* amorphous multicomponent oxide with In, Ga and Zn cations in a mole ratio of 1:3:6, O atom (bonded to 1 Ga and 3 Zn; 3.59 Å from the defect) at an O vacancy (charge 0; the missing O was bonded to 1 In and 2 Zn; nearest metals Zn at 1.6 Å, Zn at 1.7 Å, In at 1.9 Å, Zn at 3.0 Å and Zn at 3.0 Å): r²SCAN (remark: not checked against measurements; a learned potential made the glass; with the core hole its sign may differ) initial-state ΔBE(O 1s) vs. the O mean in the defect-free film 0.41 eV, ΔEB(O 1s, initial state) with respect to the same site in the defect-free cell 0.02 eV
* uncharged aqueous species [As(C₂O₄)(OH)], trigonal pyramidal, singlet, ligand bound by 2 carboxyl O; ligand, in any protonation state: oxalate: B3LYP-D4/C-PCM with no outer waters shortest As–ligand bond distance among the carboxyl O donors 1.895 Å, length of the longest arsenic–carboxyl oxygen bond 1.900 Å, As–O(hydroxo) bond length 1.774 Å
* a-InGaZnO₄ at a low density of 5.24 g/cm³, O atom (bonded to 2 In, 1 Ga and 1 Zn; 2.60 Å from the defect) at an O vacancy (charge +2; the missing O was bonded to 2 In and 2 Zn; nearest metals In at 2.4 Å, Zn at 2.4 Å, Zn at 2.5 Å, In at 2.7 Å and Ga at 3.4 Å): HSE06 on r2SCAN geometries (remark: such values missed their lab check; a learned potential made the glass) ¹⁷O quadrupole coupling constant (C_Q) -2.02 MHz
* fluorine-terminated m-ZrO₂(1̄11) with a F surface density of 18.0 nm⁻², ligand transfer F* + TiCl4 → Cl* + TiFCl3, which hands Cl to a top Zr atom (originally bonded to 5 F and 3 O), 1.33 nm² slab cell: r2SCAN+rVV10 (remark: other bonds change too; the product has a lower form; the starting site has a lower form; the surface is metastable, as it has a lower form) Cl-Zr distance of the newly formed bond in the product 2.60 Å